Sb substituting for Te (Sb_Te) in Sc2GeTe (R3m, rhombohedral) (sublattice concentration 1/7) was studied in hybrid DFT (HSE06) (remark: doubtful: it includes the strain energy of another functional's geometry), where its ΔE_sub equals 1.14 eV.
Within DFT (PBEsol), Ru substituting for Fe (Ru_Fe) (site 2 of 2) in LiFeO3 (P1, triclinic) (sublattice concentration 1/6) (remark: not the ground state; doubtful) is found to have a ΔE_sub of 0.18 eV.
Sc substituting for Nb in NbO (Pm-3m) (1 in 12) was studied in PET-OMAD-S (machine-learned potential), where its ΔE_sub equals -1.41 eV.
Zn substituting for Al (Zn_Al) in Nb4Al3 (Cmmm, orthorhombic) (sublattice concentration 1/12) was studied in SCAN+rVV10 (remark: doubtful: it includes the strain energy of another functional's geometry), where its ΔE_sub equals 0.03 eV.